DFT results

We ran r2SCAN+U on TlMnP3O9 (Pnma, #62) and found that its electron effective mass along [100] is 0.91 m_e, its electron effective mass me* along the b direction is 1.1 m_e and its electron effective mass along the c axis is 14 m_e.

When Dy5C2Br9 (P21/c) is calculated with r2SCAN+rVV10, the electron effective mass along a direction 17° from the reciprocal axis c* is 2.7 m_e and the me* (17° from [100]) is 20 m_e.